According to DFT (r2SCAN), Cd3SrO4 (space group Cmmm, orthorhombic) has a G of 53 GPa and a tensile modulus of 139 GPa.
At the DFT (r2SCAN) level, ordered GdI0.5Cl2.5 (space group Amm2, orthorhombic) shows a G of 9 GPa and a tensile modulus of 24 GPa.
At the DFT (r2SCAN) level, NbSc3P2 (space group Pmc21, orthorhombic) shows a G of 69 GPa and a tensile modulus of 174 GPa.
At the DFT (r2SCAN) level, PdTc2Zr3 (space group P-3m1, trigonal) shows a G of 67 GPa and a tensile modulus of 179 GPa.